Computed values

According to B2GP-PLYP-D3(BJ)//ωB97X-D3(BJ), the gas-phase dissociation La(OH)3 → La(OH)2 + OH (remark: not checked against measurements) has a bond dissociation energy at 0 K of 5.15 eV.
At the r2SCAN ΔSCF on r2SCAN+rVV10 geometries level, an O atom (bonded to N, and to Ta of the surface) of intact adsorbed N2O on clean cubic TaN(100) in a distorted geometry (θ = 0.65 nm⁻²) (remark: not checked against measurements; the thin slab distorts; the surface is metastable, as it has a lower form; the slab is probably too thin, so it may be 0.4 eV off; at best metastable, as a reacted form is lower) shows a core-level O 1s binding-energy shift (relative to O bonded to N in gaseous N2O, after adding the adsorbate-free surface's work function) of -7.72 eV, an initial-state part of the O 1s shift (relative to O bonded to N in gaseous N2O, after adding the adsorbate-free surface's work function) of -2.66 eV and a final-state (screening) part of the O 1s shift (relative to O bonded to N in gaseous N2O, after adding the adsorbate-free surface's work function) of -5.06 eV.
According to ωB97M-V//ωB97X-D3(BJ), the gas-phase dissociative ionization e⁻ + Ga(NMe2) → Ga⁺ + NMe2 + 2 e⁻ (remark: not checked against measurements) has a thermochemical threshold energy at 0 K of 8.98 eV.
According to a mean-field microkinetic model on r2SCAN+rVV10//rev-vdW-DF2 (worse than guessing on published processes), the thermal ALD process for MoSi<sub>2</sub> with MoF<sub>5</sub> as the first precursor and SiH<sub>4</sub> as the second reactant on Si-terminated tetragonal MoSi<sub>2</sub>(112) (doses: 10 Pa for 2 s then 100 Pa for 10 s, with 5 s purges) (remark: this model missed its lab check; growth from the precursor alone may be false; saturation is unsure, as dense layers rebuild the surface; no growth of MoSi2; that may be false, as this functional puts deposition too far uphill; not yet steady) has a net Mo growth per cycle (100 °C) of 0.075 atoms/nm² and a net Si growth per cycle (100 °C) of 0.00 atoms/nm².
At the ωB97M(2)//PBE0-D3(BJ) level, the gas-phase reaction ZrCl3(Me-amd) → ZrCl2(Me-amd) + Cl (Me-amd: N,N'-dimethylacetamidinato) (remark: not checked against measurements) shows a bond dissociation enthalpy at 298 K of 461.2 kJ/mol.
According to ωB97M-V//ωB97X-D3(BJ), the gas-phase dissociative electron attachment e⁻ + ZnMe2(PMe3) → ZnMe(PMe3) + CH3⁻ (remark: not checked against measurements) has a thermochemical threshold energy at 0 K of 3.11 eV.
At the ωB97M-V without VV10//ωB97X-D3(BJ) level, gaseous Fe(dmbd) (name: (2,3-dimethylbutadiene)iron) (remark: not checked against measurements) shows a mean static electronic polarizability of 18.2 Å³.
At the ωB97M-V//ωB97X-D3(BJ) level, the gas-phase ion-pair formation e⁻ + GaBr3(NHMe2) → GaBr3⁻ + HNMe2⁺ + e⁻ (remark: not checked against measurements) shows a thermochemical threshold energy at 0 K of 7.70 eV.